Computed values

According to r2SCAN, the (010) surface of Ag5Cu [Cm] (7.1 Å film) has a mean distance to the nearest neighbour of 2.687 Å, a distance between the film's outermost nuclei of 5.754 Å and a shortest distance between two atoms of 2.454 Å.
According to HSE06+D3, a 2D sheet of orthorhombic BaSeS [Cmcm, #63] (2 layers thick) has a mean distance to the nearest neighbour of 2.568 Å, a height between the outermost atoms of 16.69 Å and a mean spacing of the layers of 9.707 Å.
At the r2SCAN level, the (100) surface of MgFe4Sn6 [I-42m] (9.8 Å film) shows a mean distance to the nearest neighbour of 2.571 Å, a distance between the film's outermost nuclei of 9.066 Å and a shortest distance between two atoms of 2.293 Å.
According to PBEsol, a (110) surface slab of CdO (about 11 Å thick, with magnesium in place of the outermost cadmium) has a mean distance to the nearest neighbour of 2.111 Å, a height between the outermost atoms of 8.501 Å and a distance from a replaced site to the nearest atom of the rest of the film of 1.979 Å.
At the HSE06 level, the (010) surface of PbHfO3 [P21/m] (5.1 Å film) shows a mean distance to the nearest neighbour of 2.057 Å, a distance between the film's outermost nuclei of 4.189 Å and a shortest distance between two atoms of 1.946 Å.
According to r2SCAN, the (11$\bar{2}$0) facet of rhombohedral ScRu$_{2}$CoGa$_{4}$ [R$\bar{3}$m, #166] (slab thickness = 8.5 Å) has a mean distance to the nearest neighbour of 2.530 Å, a distance between the film's outermost nuclei of 7.053 Å and a shortest distance between two atoms of 2.474 Å.
According to r2SCAN, the (101) facet of tetragonal Sc$_{2}$HfIn$_{3}$ [P4/mmm, #123] (slab thickness = 12.2 Å) has a mean distance to the nearest neighbour of 3.055 Å, a distance between the film's outermost nuclei of 11.17 Å and a shortest distance between two atoms of 2.993 Å.
According to r2SCAN, trigonal Sc$_{2}$GaF$_{9}$ [P$\bar{3}$m1, #164] (remark: doubtful: two programs disagree under PBEsol) has a mean distance to the nearest neighbour of 1.942 Å and a mean distance from Ga to its 6 nearest neighbours of 1.893 Å.
According to PBEsol, the (100) facet of monoclinic HfZr$_{2}$Cr$_{2}$N$_{5}$ [C2/m, #12] (slab thickness = 10.4 Å) has a mean distance to the nearest neighbour of 2.054 Å, a distance between the film's outermost nuclei of 9.556 Å and a shortest distance between two atoms of 1.899 Å.
According to r2SCAN, the (100) facet of matlockite-type BaFCl [P4/nmm, #129] (slab thickness = 8.7 Å) has a mean distance to the nearest neighbour of 2.751 Å, a distance between the film's outermost nuclei of 6.654 Å and a shortest distance between two atoms of 2.527 Å.
At the r²SCAN+D3(BJ) level, a 2D sheet of monoclinic Sn$_{4}$PtS$_{10}$ [C2/m, #12] (1L) shows a mean distance to the nearest neighbour of 2.504 Å, a height between the outermost atoms of 2.989 Å, a lattice constant a of 3.633 Å and a lattice constant b of 31.35 Å.
At the PBEsol level, the (100) facet of marcasite-type RuN$_{2}$ (slab thickness = 6.1 Å) shows a mean distance to the nearest neighbour of 1.491 Å, a distance between the film's outermost nuclei of 4.796 Å and a shortest distance between two atoms of 1.230 Å.
According to HSE06+D3, a 2D sheet of tetragonal ZrOTe [P4/nmm, #129] (1L) has a mean distance to the nearest neighbour of 2.467 Å, a height between the outermost atoms of 5.720 Å and a lattice constant a of 3.626 Å.
At the r2SCAN level, the (110) surface of Hf4MoPd3 [P4/mmm] (6.9 Å film) shows a mean distance to the nearest neighbour of 2.763 Å, a distance between the film's outermost nuclei of 4.632 Å and a shortest distance between two atoms of 2.676 Å.
At the HSE06+D3 level, a 2D sheet of triclinic ZnPS$_{3}$ [P$\bar{1}$, #2] (1L) shows a mean distance to the nearest neighbour of 2.070 Å, a height between the outermost atoms of 4.130 Å, a lattice constant a of 5.973 Å and a lattice constant b of 6.113 Å.
At the r2SCAN level, the (110) facet of tetragonal Sc$_{4}$FeGa$_{3}$ [P4/mmm, #123] (slab thickness = 6.8 Å) shows a mean distance to the nearest neighbour of 2.796 Å, a distance between the film's outermost nuclei of 4.895 Å and a shortest distance between two atoms of 2.554 Å.
At the r2SCAN level, the (11-20) surface of Hf2C [R-3m] (6.5 Å film) shows a mean distance to the nearest neighbour of 2.171 Å, a distance between the film's outermost nuclei of 4.881 Å and a shortest distance between two atoms of 2.125 Å.
According to PBEsol, the (010) facet of orthorhombic AuSb [Pnma, #62] (slab thickness = 7.6 Å) has a mean distance to the nearest neighbour of 2.722 Å, a distance between the film's outermost nuclei of 6.065 Å and a shortest distance between two atoms of 2.686 Å.
At the r2SCAN level, the (110) facet of tetragonal TiNbWAl [P4mm, #99] (slab thickness = 4.6 Å) shows a mean distance to the nearest neighbour of 2.642 Å, a distance between the film's outermost nuclei of 2.693 Å and a shortest distance between two atoms of 2.574 Å.
According to HSE06, the (100) facet of orthorhombic CsAc$_{2}$F$_{7}$ [Cmmm, #65] (slab thickness = 11.6 Å) has a mean distance to the nearest neighbour of 2.490 Å, a distance between the film's outermost nuclei of 10.75 Å and a shortest distance between two atoms of 2.326 Å.
At the r2SCAN level, the (010) facet of orthorhombic ordered Zr$_{0.4}$Ti$_{0.6}$N [Immm, #71] (slab thickness = 8.8 Å) shows a mean distance to the nearest neighbour of 2.110 Å, a distance between the film's outermost nuclei of 6.894 Å and a shortest distance between two atoms of 2.024 Å.
At the r2SCAN level, the (10$\bar{1}$0) facet of rhombohedral MgScPd$_{4}$Ga$_{2}$ [R$\bar{3}$m, #166] (slab thickness = 3.8 Å) shows a mean distance to the nearest neighbour of 2.537 Å, a distance between the film's outermost nuclei of 3.150 Å and a shortest distance between two atoms of 2.443 Å.
At the HSE06 level, the (010) facet of monoclinic ordered PbS$_{0.75}$Se$_{0.25}$ [P2$_{1}$/m, #11] (slab thickness = 4.2 Å) shows a mean distance to the nearest neighbour of 2.717 Å, a distance between the film's outermost nuclei of 2.131 Å and a shortest distance between two atoms of 2.691 Å.
At the r2SCAN level, the (010) facet of orthorhombic Sc$_{7}$Co$_{2}$Se$_{2}$ [Imm2, #44] (slab thickness = 13.8 Å) shows a mean distance to the nearest neighbour of 2.568 Å, a distance between the film's outermost nuclei of 12.41 Å and a shortest distance between two atoms of 2.408 Å.